First-principles data

| Compound | Symmetry | Theory | Remark | ΔE_mix vs. P3̄m1 Tl₃ClBr₂ and P3̄m1 Rb₃ClBr₂ [meV/atom] |
|---|---|---|---|---|
| Rb3Tl3Cl2Br4 | Cm | MS1 | doubtful: it includes the strain energy of another functional's geometry | -1.851 |
| monoclinic Rb₅TlCl₂Br₄ | Cm | MS1 | doubtful: it includes the strain energy of another functional's geometry | 1.298 |